## orthorhombic bismuth metasilicate (Cmc2₁), temperature: 300
HSE results
lattice contribution to the thermal conductivity at 300 K, maximum over all directions (Boltzmann transport, HSE06): 3.08 W/mK
isotopically pure mean κ_L at 300 K (HSE06, BTE): 1.89 W/mK
four-phonon scattering fraction for heat-carrying phonons at 300 K (BTE, HSE06): 22.4 %
MFP below which phonons contribute 50% of κ_lat at 300 K (HSE06, BTE): 4.3 nm
HSE06 lattice thermal conductivity in the a direction at 300 K from the phonon BTE: 1.03 W/mK
κ_ph,b (300 K, HSE06 BTE): 1.53 W/mK

## Cu2CdZn3Ga2S8 (P1)
HSE results
lattice contribution to the thermal conductivity at 300 K, maximum over all directions (Boltzmann transport, HSE06): 8.74 W/mK